Simulation summary

melilite-type La₂Si₃N₄O₃ / HSEsol / calculated largest gap near EF 4.035 eV / calculated energy gap between occupied and unoccupied states 4.035 eV
CdAl2SnSb4 (Cm) / GGA-PBEsol / lattice constant a 14.84 Å / unit-cell parameter b 4.478 Å / cell parameter along the c axis 7.740 Å / mass per unit volume 5.061 g/cm3 / nearest-neighbor distance averaged over all atoms 2.697 Å / conventional-cell β 99.93 degrees
WC-type NbN, (112̄0) surface, 7.3 Å film / GGA-PBEsol / workfunction 4.14 eV; vs experiment: NbN (phase not stated): work function = 3.92 eV
Mn₂P₂As₃Br₂Cl (Cm) / rev-vdW-DF2 / calculated energy band gap 0.00 eV